DFT results

formula & space group & system & method & E$_{surf}$ [J m⁻²] \\
\hline
Al$_3$TaO$_7$($\bar{1}$21) surface & P$\bar{1}$ & - & r²SCAN & 0.98 \\
Zr3As2 & Pnma & (001) surface & r²SCAN & 1.57 \\